Relaxed structures from a DFT study of InAlP2 (P-4m2) with Cd on 3.12% of the In sites (3.4×10²⁰ cm⁻³); ordered alloy, periodic array of neutral dopants, at the undoped r2SCAN lattice

They can include metastable forms, forms that only their symmetry keeps from distorting, and reference structures, such as a clean host or a free molecule. Many lattices were held, and may come from another functional.

A doped cell (32 Al, 1 Cd, 31 In and 64 P atoms), relaxed in r2SCAN on the undoped crystal's lattice:
128
Lattice="16.0655 0 0 0 16.0655 0 8.0328 8.0328 11.3876" pbc="T T T"
Cd 0 0 0
In 8.033 0 -0.001
In 4.009 4.009 0
In 8.033 4.015 0
In 12.057 4.009 0
In 16.066 3.981 0.013
In 0 8.033 0.001
In 4.015 8.033 0
In 8.033 8.033 0
In 12.05 8.033 0
In 4.009 12.057 0
In 8.033 12.05 0
In 12.057 12.057 0
In 16.066 12.084 0.013
P 4.011 2.003 1.554
P 8.033 2.007 1.553
P 12.054 2.003 1.554
P 16.066 1.999 1.573
P 4.016 6.023 1.551
P 8.033 6.025 1.553
P 12.05 6.023 1.551
P 16.066 6.02 1.55
P 4.016 10.043 1.551
P 8.033 10.041 1.553
P 12.05 10.043 1.551
P 16.066 10.045 1.55
P 4.011 14.062 1.554
P 8.033 14.059 1.553
P 12.054 14.062 1.554
P 16.066 14.067 1.573
Al 6.02 2.007 2.843
Al 10.045 2.007 2.843
Al 14.073 2.011 2.845
Al 18.058 2.011 2.845
Al 2.007 6.022 2.846
Al 6.023 6.024 2.846
Al 10.043 6.024 2.846
Al 14.059 6.022 2.846
Al 2.007 10.043 2.846
Al 6.023 10.041 2.846
Al 10.043 10.041 2.846
Al 14.059 10.043 2.846
Al 6.02 14.059 2.843
Al 10.045 14.059 2.843
Al 14.073 14.055 2.845
Al 18.058 14.055 2.845
P 6.022 4.015 4.139
P 10.043 4.015 4.139
P 14.055 4.019 4.146
P 18.076 4.019 4.146
P 6.025 8.033 4.141
P 10.041 8.033 4.141
P 14.059 8.033 4.139
P 18.073 8.033 4.139
P 14.055 12.046 4.146
P 18.076 12.046 4.146
P 6.022 12.051 4.139
P 10.043 12.051 4.139
P 6.025 16.066 4.14
P 10.041 16.066 4.14
P 14.053 16.066 4.145
P 18.078 16.066 4.145
In 4.015 4.018 5.694
In 8.033 4.017 5.691
In 12.05 4.018 5.694
In 16.066 4.018 5.693
In 8.033 8.033 5.698
In 12.051 8.033 5.695
In 16.066 8.033 5.694
In 20.081 8.033 5.695
In 4.015 12.048 5.694
In 8.033 12.049 5.691
In 12.05 12.048 5.694
In 16.066 12.048 5.693
In 8.033 16.066 5.694
In 12.049 16.066 5.697
In 16.066 16.066 5.689
In 20.082 16.066 5.697
P 8.033 6.02 7.243
P 12.052 6.022 7.242
P 16.066 6.026 7.249
P 20.079 6.022 7.242
P 8.033 10.045 7.243
P 12.052 10.043 7.242
P 16.066 10.04 7.249
P 20.079 10.043 7.242
P 8.033 14.057 7.247
P 12.048 14.055 7.249
P 16.066 14.057 7.247
P 20.083 14.055 7.249
P 8.033 18.074 7.247
P 12.048 18.076 7.249
P 16.066 18.074 7.247
P 20.083 18.076 7.249
Al 10.044 6.04 8.543
Al 14.055 6.026 8.542
Al 18.076 6.026 8.542
Al 22.087 6.04 8.543
Al 10.044 10.026 8.543
Al 14.055 10.04 8.542
Al 18.076 10.04 8.542
Al 22.087 10.026 8.543
Al 6.026 14.053 8.544
Al 10.04 14.053 8.544
Al 14.057 14.056 8.541
Al 18.074 14.056 8.541
Al 6.026 18.078 8.544
Al 10.04 18.078 8.544
Al 14.057 18.076 8.541
Al 18.074 18.076 8.541
P 10.032 8.033 9.815
P 14.053 8.033 9.837
P 18.078 8.033 9.837
P 22.1 8.033 9.815
P 10.036 12.044 9.834
P 14.055 12.049 9.837
P 18.076 12.049 9.837
P 22.095 12.044 9.834
P 10.039 16.066 9.835
P 14.057 16.066 9.834
P 18.074 16.066 9.834
P 22.092 16.066 9.835
P 10.036 20.087 9.834
P 14.055 20.083 9.837
P 18.076 20.083 9.837
P 22.095 20.087 9.834
In 12.014 8.033 11.375
In 20.117 8.033 11.375
